Simulation summary

When Zr10C9 (zirconium carbide) [#15] is calculated with r²SCAN, the V/N is 14 Å^3/atom. We ran r²SCAN+U on gamma-MnO2 [#12] and found that its CBM effective mass is 1.00 m_e. When Rb3Mn2Br4Cl3 [Immm] is calculated with r²SCAN+U+rVV10 shifted to the HSE06 gap, the direct absorption edge (α = 1 μm⁻¹) is 5.23 eV, the theoretical offset of the absorption onset above the band gap is 0.29 eV, the direct absorption edge (α = 10 μm⁻¹) is 5.40 eV, the 589 nm absorption coefficient due to k-conserving transitions is 0.00 per μm and the limiting efficiency of a 0.5-micrometre-thick solar cell based on the direct absorption spectrum is 0.0 %. We ran r²SCAN on the Sc-Ru-Rh-Ga compound Sc3RuRh2Ga3 [#189] and found that its volume-specific absorption cross-section σ_abs/V of a small sphere in H₂O (400–700 nm) is 13 μm²/μm³ and its volume-specific absorption cross-section σ_abs/V of a small sphere in H₂O (700–1350 nm) is 7.2 μm²/μm³. We ran r²SCAN on MnS2 (manganese sulfide) [#14] and found that its Vzz at the Mn nucleus is -5.35 ×10²¹ V/m², its EFG asymmetry (Mn) is 0.46, its Mn NQCC (absolute value) is 42.7 MHz and its position of the highest-frequency peak in the manganese NQR spectrum is 12.3 MHz. We ran r²SCAN+U on Ca3PuTi4O12 (calcium plutonium titanium oxide) [#6] and found that its minimum titanium–oxygen bond distance d_min is 1.95 angstrom, its minimum calcium–oxygen bond distance d_min is 2.34 angstrom and its minimum plutonium–oxygen bond distance d_min is 2.36 angstrom. When AgScGeS3 [Pnma] is calculated with r²SCAN, the minimum germanium–sulfur bond distance d_min is 2.35 angstrom, the minimum silver–sulfur bond distance d_min is 2.45 angstrom and the minimum scandium–sulfur bond distance d_min is 2.54 angstrom. When the Zr-Pt-Ga compound Zr2PtGa2 [#127] is calculated with r²SCAN, the reflectance at 450 nm is 51 %, the reflectance at 550 nm is 49 %, the reflectance at 633 nm is 48 % and the reflectance at 650 nm is 49 %. We ran r²SCAN+U on AcMgPuO6 (actinium magnesium plutonium oxide) [#149] and found that its size of the spin moment per plutonium atom with spin-orbit interaction included is 1.14 μB and its total spin mag. moment incl. SO coupling is 0.97 μB per formula unit. We ran r²SCAN on HfRhPdSn [F-43m] and found that its per-atom electron population of the occupied Hf(5d) states is 2.8, its EF-referenced center of mass of the occupied Hf 5d partial DOS is -3.25 eV, its per-atom electron population of the occupied Rh(4d) states is 8.4, its EF-referenced center of mass of the occupied Rh 4d partial DOS is -2.81 eV, its per-atom electron population of the occupied Pd(4d) states is 9.3 and its EF-referenced center of mass of the occupied Pd 4d partial DOS is -3.93 eV. We ran r²SCAN on La2Mn3RhP4 [P-4m2] and found that its maximum ρλ over the transport axes is 82.0 ×10⁻¹⁶ Ω m² and its transport spin polarisation is 35 %. When Rb5PdO2I [#123] is calculated with r²SCAN+rVV10 shifted to the HSE06 gap, the theoretical offset of the absorption onset above the band gap is 0.24 eV, the direct absorption edge (α = 10 μm⁻¹) is 2.65 eV, the 589 nm absorption coefficient due to k-conserving transitions is 0.30 per μm and the limiting efficiency of a 0.5-micrometre-thick solar cell based on the direct absorption spectrum is 16.7 %. When Ca2ScNbO6 (calcium scandium niobium oxide) [#12] is calculated with r²SCAN shifted to the HSE06 gap, the direct absorption edge (α = 1 μm⁻¹) is 5.03 eV, the theoretical offset of the absorption onset above the band gap is 0.35 eV, the direct absorption edge (α = 10 μm⁻¹) is 5.17 eV, the 589 nm absorption coefficient due to k-conserving transitions is 0.00 per μm and the limiting efficiency of a 0.5-micrometre-thick solar cell based on the direct absorption spectrum is 0.0 %. We ran r²SCAN on Sm2Co17H3 (samarium cobalt hydride) [#166] and found that its μ_Sm (excl. 4f moments) is -0.14 μB. When RbLi2TeI [#107] is calculated with r²SCAN+rVV10, the theoretical lowest direct energy gap with spin–orbit effects is 3.06 eV. We ran HSE06 on Rb3Nd2TbS6 (rubidium neodymium terbium sulfide) [#12] (remark: 4f levels left out) and found that its theoretical band gap is 3.1 eV. We ran r²SCAN on the Ti-Ir-Au-Zn compound TiIrAuZn [#99] and found that its Zn NQCC (absolute value) is 1.41 MHz and its position of the highest-frequency peak in the zinc NQR spectrum is 0.422 MHz. When TlAgCeCl6 (thallium silver cerium chloride) [#163] is calculated with r²SCAN+rVV10 shifted to the HSE06 gap, the static refractive index n(0) is 2.02, the high-frequency relative permittivity is 4.07, the refractive index at 589 nm is 2.49, the long-wavelength Δn is 0.071, the birefringence at 589 nm is 0.528 and the direct absorption edge (α = 1 μm⁻¹) is 1.90 eV. When Fe2CoSi (iron cobalt silicide) [#99] is calculated with r²SCAN, the bulk modulus B is 213 GPa. We ran r²SCAN+rVV10 on SrEuH2I2 [#99] and found that its size of the spin moment per europium atom with spin-orbit interaction included is 6.70 μB and its total spin mag. moment incl. SO coupling is 6.98 μB per formula unit. We ran r²SCAN+U on RaCoF6 (radium cobalt fluoride) [#12] and found that its hole effective mass along the b axis is 7.2 m_e, its hole effective mass along a direction 15° from [10−1] is 10 m_e and its hole effective mass along a direction 2° from [101] is 20 m_e. We ran r²SCAN+rVV10 on CuTeBr [#14] and found that its Vzz at the Br nucleus is 24.5 ×10²¹ V/m², its EFG asymmetry (Br) is 0.30, its Br NQCC (absolute value) is 183 MHz and its position of the highest-frequency peak in the bromine NQR spectrum is 92.7 MHz. When the Sr-Mg-Au-Sn compound SrMgAu4Sn2 [#166] is calculated with r²SCAN, the V/N is 22 Å^3/atom. When La2Ta2O7F2 [#12] is calculated with r²SCAN, the elastic tensor component C11 is 178 GPa, the elastic tensor component C12 is 65.4 GPa, the elastic tensor component C13 is 111 GPa, the elastic tensor component C22 is 352 GPa, the elastic tensor component C23 is 85.9 GPa and the elastic tensor component C33 is 244 GPa. When Y4InTe2 [Cmcm] is calculated with r²SCAN+rVV10, the mean atoms-in-molecules (AIM) charge on Y is 1.40 e, the mean atoms-in-molecules (AIM) charge on In is -2.21 e and the mean atoms-in-molecules (AIM) charge on Te is -1.70 e. We ran r²SCAN+rVV10 on RbTlTeSe4 [#8] and found that its energy above the ground-state hull is 3 meV atom⁻¹, its E_coh is 2.84 eV/atom, its calculated density is 5.71 g cm⁻³ and its DFT+SOC formation energy is -0.465 eV/atom. We ran r²SCAN on Na3Cd2HfO6 [C2/m] and found that its magnetic moment at the Cd site is 0.05 μB. When Li8CoO6 (lithium cobalt oxide) [#185] is calculated with r²SCAN+U, the electron effective mass in the ab plane is 40 m_e and the me* along c is 43 m_e. We ran r²SCAN+rVV10 on ZnAu2GeTe4 [#121] and found that its calculated density is 7.32 g cm⁻³. We ran r²SCAN+rVV10 on Yb(NO3)3 [P21/c] and found that its electron DOS mass mde is 26 m_e, its conduction-band effective DOS at 300 K is 3.4e+21 cm^-3, its ΔE to next CB (same spin) is 0.00 eV, its valence-band hole effective mass is 7.8 m_e, its in-plane hole mass is 5.2 m_e and its hole DOS mass mdh is 11 m_e. When the Zr-Co-Cu compound Zr6CoCu [#139] is calculated with r²SCAN, the mean atoms-in-molecules (AIM) charge on Zr is 0.45 e, the mean atoms-in-molecules (AIM) charge on Co is -1.39 e and the mean atoms-in-molecules (AIM) charge on Cu is -1.28 e. When Rb2(SH)Br [#11] is calculated with r²SCAN+rVV10, the minimum hydrogen–sulfur bond distance d_min is 1.35 angstrom, the minimum rubidium–sulfur bond distance d_min is 3.37 angstrom and the minimum rubidium–bromine bond distance d_min is 3.40 angstrom.